Simulation summary

With r2SCAN, we obtain for an O atom (bonded to 2 Ga and 1 Zn; 3.10 Å from the defect) at an O vacancy holding two H (charge +2; as one H on metal and a hydroxyl; the missing O was bonded to 3 Ga; nearest metals Ga at 1.6 Å, Ga at 2.0 Å, Ga at 2.7 Å, Ga at 3.4 Å and Ga at 3.4 Å) in Ga-Zn-O in the amorphous phase (Ga:Zn at. ratio 2:1) (remark: such values missed their lab check; a learned potential made the glass; includes a lasting rearrangement of the glass) a NQCC C_Q for ¹⁷O of 5.66 MHz and a η (EFG) of 0.27.
With ωB97M-V/SMD//B3LYP-D4 with no outer waters, we obtain for the aqueous conversion of C7H5NO4 (singlet, protonated at carboxyl O ×2) to C7H5NO4 (singlet, protonated at carboxyl O and ring N) (ligand, in any protonation state: dipicolinate) (remark: not checked against measurements) a standard Gibbs energy difference (products − reactants) at 25 °C of 14.4 kJ/mol.
With r2SCAN+rVV10, we obtain for the reaction Si-N + HF → Si-F + H-N of one molecule with one Si-N bond in amorphous Si$_2$N$_2$O network (at one 1.73 Å bond picked for a low transition state, with the attacked Si bonded to 3 O and 1 N, and the leaving N to 3 Si at angles of 116° and 123° to the bond) (remark: a learned potential made the glass; the attacked bond doesn't fully break) a zero-point vibrational energy correction to the reaction energy (isolated molecule and bare glass as reactants) of 0.12 eV.
Calculations on a lone Au adatom at a step of Mo(110) whose edge runs along a close-packed row with PBEsol (remark: the same calculation in r2SCAN+rVV10 missed its lab check on barriers) yield an E$_d$ on the upper terrace (hop mechanism) of 0.222 eV, an E$_d$ for hopping along the lower side of the step edge of 0.275 eV, an energy barrier for an adatom at the upper step edge to hop down to the lower terrace of 0.337 eV and a ΔE$_{ES}$ for the hopping mechanism, E$_{TS}$(descent) − E$_{TS}$(terrace) of 0.140 eV.
Calculations on gaseous Mo(OAc)3 (name: tris(acetato)molybdenum) with binary-encounter-Bethe (BEB) theory on Hartree-Fock orbitals with an ωB97M-V threshold (remark: not checked against measurements; Hartree-Fock's electronic state may differ from DFT's) yield a total electron-impact ionization cross section Q$_{ion}$(10 eV) of 0.128 Å², a total electron-impact ionization cross section Q$_{ion}$(12 eV) of 0.322 Å², a total electron-impact ionization cross section Q$_{ion}$(15 eV) of 1.40 Å², a total electron-impact ionization cross section Q$_{ion}$(20 eV) of 5.49 Å², a total electron-impact ionization cross section Q$_{ion}$(30 eV) of 13.2 Å² and a total electron-impact ionization cross section Q$_{ion}$(50 eV) of 20.8 Å².
With PBEsol ΔSCF on r2SCAN+rVV10 geometries, we obtain for an S atom (bonded to H and C, and to Co of the surface) of intact adsorbed BuSH on Si-terminated bare CoSi$_2$(111) surface (outermost trilayer Si-Co-Si) (coverage 0.91 per nm²) (remark: not checked against measurements) a core-level S 2p3/2 binding-energy shift (relative to S bonded to H and C in gaseous BuSH, after adding the adsorbate-free surface's work function) of -0.34 eV.
With TASK, we obtain for an O vacancy near the o-Hf$_{0.5}$Zr$_{0.5}$O$_2$(100)/a-SiO$_2$ interface (4.6 Å into the amorphous SiO2 from interface 2, at a site bonded to 2 Si) (remark: one site in one model; a metastable level in HSE06; not converged with the cell's size; the same calculation in HSE06 missed its lab check) a trap energy above the o-Hf$_{0.5}$Zr$_{0.5}$O$_2$ valence band maximum, +2/+1 transition of 3.34 eV.
Calculations on HNMe2 adsorbed on bare wurtzite ZnO(10-10) (coverage 0.75 per nm², intact) with r2SCAN+rVV10 yield a minimum N-Zn distance between adsorbate N and surface Zn of 2.04 Å, a closest H···O hydrogen-bonding contact, adsorbate N-H as donor of 1.84 Å, a maximum adsorption-induced N–H bond length change of 0.021 Å and a maximum adsorption-induced C–N bond length change of 0.018 Å.
Calculations on an O atom (neighbours Ga at 1.81 Å (which has 4 O), Ga at 1.82 Å (4 O), Zn at 2.00 Å (4 O); 2.37 Å from the defect) at an O vacancy (charge +2; the missing O was bonded to 1 In, 1 Ga and 1 Zn; nearest metals Zn at 2.0 Å, In at 2.3 Å, Ga at 2.5 Å, Zn at 3.1 Å and In at 3.3 Å) in non-crystalline InGaZnO$_4$ formed by cooling at 270 kelvin per picosecond with LAK with a full core hole on r2SCAN geometries (remark: such values missed their lab check; a learned potential made the glass) yield a defect-induced shift of the same atom's O K-edge onset of 0.17 eV and an O K-edge NEXAFS centroid shift referenced to the same atom without the defect of 0.16 eV.
With r2SCAN+rVV10, we obtain for a loss peak (mostly the antisymmetric Si-H stretch of SiH3 bonded to O) in the infrared difference spectrum (after less before, reacting groups only, field normal to the surface, 20 cm-1 line width) of the step O-H* + O-SiH3* → (O)2SiH2* + H2 (earlier: SiH3(NiPr2) binds at O-H and loses NiPr2 as HNiPr2) on amorphous SiO$_2$ slab bearing 4.1 OH per square nanometer of surface (1.5 nm² cell) (remark: such values missed their lab check in r2SCAN+rVV10; one small patch, and a learned potential made the glass; the product may have lower forms) a harmonic vibrational frequency of 2258 cm⁻¹.
Calculations on a Fe atom occupying a Si lattice site ($\mathrm{Fe_{Si}}$) in beta-silicon nitride (charge -2, 4 unpaired electrons, no free-carrier scattering, averaged over directions) with HSE06 (partly with r2SCAN force constants) + T-matrix and Boltzmann transport (remark: the same calculation in r2SCAN missed its lab check on dopants that give free carriers; the defect's scattering is probably a little low; leaves out scattering by the defect's spin or reorientation; may not be converged in the phonon mesh; rough, as it's largely extrapolated to long waves; this method makes the pure crystal's conductivity far too high) yield a 300 K lattice thermal conductivity at a defect density of 1E21 cm-3 of 27.6 W/m-K.
Calculations on the Ba$_2$ZrO$_4$ member of the Ruddlesden-Popper homologous series ((001) film at 0% biaxial strain, space group P42/ncm, the ideal Ruddlesden-Popper cell's axes a ≤ b, single domain at 0 K and fixed strain) with PBEsol (remark: not checked against measurements; functionals give different space groups) yield an effective dielectric constant perpendicular to the film plane over a ±1 MV/cm field range of 20.9, a through-thickness polarization induced by a 1 MV/cm field of 1.76 μC/cm² and an energy-storage density W at 1 MV/cm normal to the film of 0.89 J/cm³.
With LAK on r2SCAN geometries, we obtain for an O atom (bonded to 3 In and 1 Zn; 3.80 Å from the defect) at an O vacancy holding one H (charge +1; as H on metal; the missing O was bonded to 2 In, 1 Ga and 1 Zn; nearest metals Zn at 2.0 Å, In at 2.1 Å, Ga at 2.3 Å, In at 2.5 Å and Zn at 3.2 Å) in a-In–Ga–Zn–O with cation ratio In:Ga:Zn = 3:1:2 (remark: such values missed their lab check; a learned potential made the glass) a NQCC C_Q for ¹⁷O of 1.67 MHz.
With harmonic transition-state theory on RPBE//rev-vdW-DF2, we obtain for the reaction CH3CHCH2* → CH2CHCH2* + H* on Co/Si-terminated CoSi(100) precovered with 15.4 Si per nm² (1.17 nm² cell) (remark: the barrier may be too high, as the path starts above the reactants' lowest state; the surface itself rearranges; the layer rearranges into a higher form than its reference, and a lower one may exist) a log10 of the reactive sticking coefficient at 300 °C of -9.1.
With transition-state theory on optB88-vdW//r2SCAN+rVV10, we obtain for the reaction Hf(OtBu)4 → C16H35HfO4* + H* (by C-H scission; Hf(OtBu)4 = tetrakis(tert-butoxo)hafnium) at a full inhibitor layer of acetic acid (bound by AcOH → C2H3O2* + ½ H2; 6.7 per nm²), less one molecule per cell, on clean copper (111) surface (1.48 nm² cell, gas at 10 Pa) (remark: not checked against measurements; the inhibitors move aside, over an unknown barrier; with estimated vibrations) an Arrhenius E$_a$ of the reaction from the adsorbed state at 250 °C of 1.92 eV, a log10 of the first-order rate constant for reaction of the adsorbed species, in s⁻¹, at 250 °C of -6.9, a base-10 logarithm of the reverse rate coefficient in s⁻¹ at 250 °C of 9.6 and a log10 of the probability of reaction per gas-surface collision at 250 °C of -18.3.
Calculations on Co cluster with 6 atoms on Rh(111) (lowest heaped or upright form) with PBEsol yield a min. d(Co–Co), intracluster of 2.20 Å, a min. distance to a surface rhodium atom of 2.42 Å, a sum of the Bader charges of the cluster atoms of 0.95 e, a net Hirshfeld spin moment of the cluster of 11.9 Bohr magnetons and a cluster adhesion energy referenced to the unrelaxed gas-phase cluster in its supported shape (positive means bound) of 12.76 eV.
Calculations on the reaction BuNH2 → C4H10N* + H* (by C-H scission; BuNH2 = butylamine) on clean ruthenium (0001) surface (1.01 nm² cell, gas at 10 Pa) with transition-state theory on optB88-vdW//r2SCAN+rVV10 (remark: r2SCAN+rVV10 missed its lab check on sticking probabilities) yield an Arrhenius E$_a$ of the reaction from the adsorbed state at 250 °C of 0.59 eV, a log10 of the first-order rate constant for reaction of the adsorbed species, in s⁻¹, at 250 °C of 7.1, a base-10 logarithm of the reverse rate coefficient in s⁻¹ at 250 °C of 6.6 and a log10 of the probability of reaction per gas-surface collision at 250 °C of 0.0.
Calculations on the gas-phase DEA pathway from HfCl$_3$(OSiH$_3$) to the fragment anion SiH$_3$O⁻ and its neutral counterpart HfCl$_3$ with B2GP-PLYP-D3(BJ)//ωB97X-D3(BJ) (remark: not checked against measurements) yield a thermochemical onset at 0 K of 3.04 eV.
Calculations on NaTl-type LiIn (r2SCAN structure) with r2SCAN + Boltzmann transport with a constant relaxation time (remark: this method missed its lab check on Hall coefficients for a constant mean free path; the lattice has imaginary phonons at 295 K in one or more functionals; the mean Hall coefficient's sign depends on the scattering that is assumed) yield a low-field ordinary Hall constant at 295 K (positive if hole-like) of 44.8 ×10⁻¹⁰ m³/C.
With transition-state theory with Eckart tunneling on r2SCAN-D4//ωB97X-D3(BJ) (ωB97X-V for some structures), we obtain for the gas-phase reaction MoOCl4 + Si(OH)(CH3)(OSiH3)2 → Mo(OSi(CH3)(OSiH3)2)(OH)Cl4 (second reactant: a molecular model of a silanol beside a methyl; surface modeled: a low-k organosilicate) (remark: not checked against measurements) a log10 k at 100 °C (high-pressure limit, k in cm³ molecule⁻¹ s⁻¹) of -25.8, a log10 k at 200 °C (high-pressure limit, k in cm³ molecule⁻¹ s⁻¹) of -24.0, a log10 k at 300 °C (high-pressure limit, k in cm³ molecule⁻¹ s⁻¹) of -22.8 and a log10 k at 400 °C (high-pressure limit, k in cm³ molecule⁻¹ s⁻¹) of -21.9.
Calculations on wurtzite AlN with Ca on 12.5% of the cation sites and Sn on 12.5% of the cation sites (stress-free, one quasi-random Al36Ca6Sn6N48 cell, single domain) with r2SCAN (remark: the same calculation in r2SCAN+rVV10 missed its lab check) yield a d33 piezoelectric coefficient of 7.4 pm/V, a d31 piezoelectric coefficient of -3.1 pm/V, a d15 piezoelectric coefficient of -3.7 pm/V and a d33,f piezo coefficient of a clamped thin film (c-axis direction) of 5.11 pm/V.
With CCSD(T)//PBE0-D3(BJ), we obtain for the gas-phase reaction Al(N(CH3)2)2(Me-amd) → Al(CH3NC(CH2)NCH3)(N(CH3)2) + HN(CH3)2 (Me-amd: N,N'-dimethylacetamidinate) (remark: not checked against measurements) a molar reaction enthalpy at 298 K of 222.5 kJ/mol.
Calculations on an O atom (bonded to 3 Ga at 1.84 to 1.92 Å) in Ga-Zn-O in the amorphous phase (Ga:Zn at. ratio 5:1) (defect-free, quenched sample 1) with r2SCAN with semicore states (remark: such values missed their lab check; a learned potential made the glass) yield a NQCC C_Q for ¹⁷O of 4.84 MHz.
Calculations on Rh at an Ta site in a-Ta$_2$N (mean over sites) with RPBE on r2SCAN geometries (remark: not checked against measurements; a learned potential made the glass; only 2 sites gave a value; sites were chosen for an easy hop of the host's atom) yield a migration barrier into a neighboring Ta vacancy of 0.55 eV.